Formula, Space group, Case, Functional, Remark, Ionization energy [eV], measured
Zr3HfSe8, R-3m, "2D sheet, 1 layer", GAM, -, 5.45, -
AlLuO3, Pnma, "(001) surface, 7.6 Å film", HSE06, -, 7.16, -
AgSCO3F3, R-3, "sheet, 1 layer", r²SCAN+D4, -, 7.04, -
Sr2FeReO6, I4/m, "(100) surface, 5.5 Å film", HSE06, -, 4.90, -
Fe5O8, C2/m, "(100) surface, 9.5 Å film", HSE12s, doubtful: this k-mesh is coarse for a metal, 5.86, -
HfO2, Pmn21, "(100) surface, 8.5 Å film", HSE12, -, 6.45, -
CaSrNCl, R3m, "(11-20) surface, 11.2 Å film", LDA, -, 3.13, -
AlGa3PSb3, -, "slab model of the (11-20) surface, about 8 Å thick (on the ordered crystal's own axes)", r2SCAN, -, 5.08, -
rock-salt AgCl, Fm-3m, "(001) surface, 10.9 Å film", PBEsol, -, 5.44, AgCl (Fm-3m): ionisation energy = 7.55 eV (UPS)
GaAlSe3, -, "Sn substituting for Ga in a sheet, 1 in 6", HSE12s, -, 6.29, -
BeCs4P2, R-3m, "(11-20) surface, 6.0 Å film", r2SCAN, -, 1.54, -
LiAlH4, I41/a, "(001) surface, 7.8 Å film", r2SCAN, -, 6.91, -
SnAg2BeS4, I-4, "(100) surface, 8.4 Å film", r2SCAN, -, 5.39, -
ZnHgS2, Pmn21, "(100) surface, 9.8 Å film", HSE06, -, 6.40, -
SrI2, R-3m, "sheet, 3 layers", HSE06+D3, -, 7.35, -
MgCN2, R-3m, "(11-20) surface, 6.5 Å film", PBEsol, -, 5.60, -
Zr2Hf3S4Se6, Cm, "2D sheet, 2 layers", r²SCAN+D3(BJ)+SOC, -, 5.97, -
Bi2SrBaLi2, P-3m1, "(11-20) surface, 9.9 Å film", HSE12s, -, 3.53, -
Cd5S2Se3, C2, "(100) surface, 18.9 Å film", LDA, -, 5.74, -
W2MoS4Te2, -, "neutral S vacancy (site 4 of 4) in a sheet, 27-atom cell", r2SCAN, doubtful, 4.50, -
Ni2P2O7, C2/m, "(110) surface, 9.9 Å film", BEEF-vdW, not the ground state, 6.98, -
AuLaO, R-3m, "(11-20) surface, 6.1 Å film", HSE06, -, 3.70, -
Al2Cs2P2S, C2/m, "(010) surface, 4.0 Å film", PBEsol, -, 3.46, -
Ruddlesden–Popper TiLaNaO4, -, "(100) surface, 9.4 Å film", HSE06, -, 5.61, -